When CO adsorbed on bare Ru(0001) (coverage 0.99 per nm², intact) is calculated with r2SCAN+rVV10, the min. d(C–Ru), adsorbate C to surface Ru is 1.88 Å and the largest-magnitude change in C-O bond length on adsorption (signed) is 0.025 Å. We ran r2SCAN+rVV10 on SiMe3(NHSiMe3) adsorbed on bare RuO2(110) (not dissociated, surface concentration 0.85E14 cm-2) (remark: the slab's magnetism is unchecked; the slab's magnetism is probably much exaggerated) and found that its min. d(C–Ru), adsorbate C to surface Ru is 2.51 Å, its min. d(N–Ru), adsorbate N to surface Ru is 2.38 Å, its min. d(H–Ru), adsorbate H to surface Ru is 2.07 Å, its shortest H···O hydrogen-bond distance (adsorbate N-H donor) is 2.02 Å, its largest-magnitude change in Si-N bond length on adsorption (signed) is 0.082 Å and its largest-magnitude change in N-H bond length on adsorption (signed) is 0.026 Å.